First-principles data

1. low-density a-InGaZnO₄ model with ρ = 4.75 g·cm⁻³, Ga atom (bonded to 4 O; 3.29 Å from the defect) at an O vacancy holding two H (charge +2; as one H on metal and a hydroxyl; the missing O was bonded to 2 In and 1 Ga; nearest metals Ga at 1.7 Å, In at 2.0 Å, In at 2.4 Å, Ga at 3.3 Å and Zn at 3.8 Å): HSE06 on r²SCAN geometries (remark: such values missed their lab check; a learned potential made the glass) C_Q(⁷¹Ga) 34.7 MHz